According to HSE06, Sr$_{3}$SnSeS$_{3}$ (Cm) has a calculated band gap of 1.28 eV.

At the DD-r2SCANH level, NaLi$_{2}$CaAlSiN$_{4}$ (Pc) shows a calculated band gap of 5.62 eV.

According to HSE06, Li$_{2}$Si$_{7}$As$_{6}$ (C2/m) has a calculated band gap of 1.12 eV.

At the r2SCAN level, SmTa26BC26 (P-3m1) (remark: 4f levels left out) shows a calculated band gap of 0.00 eV.